Computed values

Crystal  Case  Functional  Remark  Change in adsorption energy relative to the clean surface (positive = weaker binding) [eV]
NO adsorbed on the (0001) surface of ruthenium precovered with 1.3 dmpd per nm²  1.59 nm² cell, dmpd: 2,4-dimethylpentadienyl  r2SCAN+rVV10//rev-vdW-DF2  the same calculation in rev-vdW-DF2 missed its lab check on clean surfaces; the clean surface's cell may differ in width  -0.15
HCO(ads) on C₆H₆-precovered Mo(110) with a C₆H₆ areal density of 1.7 × 10^14 cm⁻²  in-plane cell area 1.75 nm²  rev-vdW-DF2  this method missed its lab check on clean surfaces; the clean surface's cell may differ in width  -0.02